Calculated properties

## CaRu2B2 (Fddd, orthorhombic)
r2SCAN meta-GGA results
enthalpy of formation: -0.4 eV/atom

## cesium tribromocuprate(II) (CsCuBr3) (I4/mmm, tetragonal)
HSEsol results
enthalpy of formation: -1.0 eV/atom